Calculated properties

Task: estimate the optB86b-vdW result for anti-aligned bilayer HfS2 under interlayer sliding (initial stacking AbC AcB, final stacking AbC BaC) (under a vertical pressure of 4 GPa, sites lettered from the bottom, anions in capitals) (remark: not checked against measurements; sensitive to the choice of valence shells).
Answer: energy of a shear domain wall (Frenkel-Kontorova model) 1.101 eV/nm, energy of a tensile domain wall (Frenkel-Kontorova model) 1.715 eV/nm and width of a tensile domain wall (Frenkel-Kontorova model) 4.43 nm

Task: estimate the r2SCAN+rVV10 result for a parallel WS2 bilayer whose stacking order changes from AbA BcB to AbA CaC as one layer slides over the other (at +4% biaxial strain, sites lettered from the bottom, anions in capitals) (remark: not checked against measurements).
Answer: energy of a shear domain wall (Frenkel-Kontorova model) 0.892 eV/nm, energy of a tensile domain wall (Frenkel-Kontorova model) 1.437 eV/nm and width of a tensile domain wall (Frenkel-Kontorova model) 6.30 nm

Q: What does r2SCAN+rVV10 give for a parallel bilayer of InSe sliding from AbbA BccB to AbbA CaaC stacking (at +4% biaxial strain, sites lettered from the bottom, anions in capitals) (remark: not checked against measurements)?
A: The energy of a shear domain wall (Frenkel-Kontorova model) is 0.706 eV/nm, the energy of a tensile domain wall (Frenkel-Kontorova model) is 1.128 eV/nm and the width of a tensile domain wall (Frenkel-Kontorova model) is 4.94 nm.

Q: What does LDA give for an antiparallel bilayer of PtSe2 sliding from AbC AcB to AbC BaC stacking (at +4% biaxial strain, sites lettered from the bottom, anions in capitals) (remark: not checked against measurements)?
A: The energy of a shear domain wall (Frenkel-Kontorova model) is 1.084 eV/nm, the energy of a tensile domain wall (Frenkel-Kontorova model) is 1.673 eV/nm and the width of a tensile domain wall (Frenkel-Kontorova model) is 4.07 nm.